Calculated properties

Within rev-vdW-DF2, WMoTe$_4$ (tungsten molybdenum telluride) (P$\bar{3}$m1) (+1.5% (0001) biaxial strain) is found to have a calculated band gap of 0.67 eV.
Within PET-MAD-S 1.6 (machine-learned potential), CsAu$_2$Cl$_3$ (cesium gold chloride) (Cmcm) is found to have an enthalpy of formation of -0.87 eV atom⁻¹.
Within DFT (r2SCAN), In2AlP2As (P3m1) is found to have a V/N of 24.7 Å³ per atom.
Within DFT (PBE), AgCuCl2 (P3m1) (+2.4% biaxial strain in the (0001) plane) is found to have a lowest optical-branch frequency at the BZ center (negative for an imaginary mode) of 14.03 cm-1.
KBiTi$_2$O$_6$ (potassium bismuth titanium oxide) (Fm$\bar{3}$m) (external pressure of 8 GPa) was studied in SevenNet-0 (machine-learned potential), where its V/N equals 11.6 Å³ per atom.
B2 YRh was studied in MACE-MPA-0 (machine-learned potential), where its v$_L$ (polycrystal) equals 4.525 km s⁻¹, its polycrystalline transverse sound velocity equals 2.239 km s⁻¹ and its Debye temperature from elastic wave velocities equals 274.1 K.
BiTaP2Cl2 (P-6m2) was studied in SCAN, where its DOS near E$_F$ (about ±0.2 eV) equals 0.523 states/eV per atom.
Within DFT (LDA), Sn$_2$SeTe (Cm) is found to have a calculated band gap of 0.00 eV.
NbPI (P3m1) was studied in PBE+D3(BJ), where its enthalpy of formation equals -0.37 eV atom⁻¹.
TaTiO$_4$ (tantalum titanium oxide) (Cmmm) was studied in DFT (PBE), where its V/N equals 11.5 Å³ per atom.
Within DFT (PBE), a two-dimensional crystal of MoReSe$_4$ (molybdenum rhenium selenide) (at the lattice parameters of MoReS$_4$) is found to have a mean NN distance of 2.518 Å, a distance between the outermost atomic planes of 3.684 Å and a ⟨d⟩ from the Se site to its 3 NNs of 2.537 Å.
Mn$_2$PI (Cm) (under uniaxial strain of -3% in the [100] direction) was studied in DFT (PBE), where its longest I bond length in the first coordination shell equals 3.149 Å and its mean transverse strain ε$_{trans}$ equals 0.311 %.
Within DFT (PBE), AlGaP$_2$ (aluminum gallium phosphide) (P$\bar{4}$m2) is found to have a static dielectric constant of 11.7.
Within DFT (PBE), MgCd$_2$O$_3$ (magnesium cadmium oxide) (P$\bar{3}$m1) (+2% (0001) biaxial strain) (remark: without LO-TO splitting) is found to have a highest optical phonon frequency at Γ of 462 cm-1.
Within MACE-MPA-0 (machine-learned potential), Li$_2$CoTiO$_4$ (lithium cobalt titanium oxide) (C2/m) is found to have a V/N of 9.4 Å³ per atom.
Ge$_3$Si$_3$N$_8$ (Pm) (+4.5% shear deformation between [100] and [010]) was studied in DFT (PBE), where its conduction-band effective mass equals 0.40 m_0.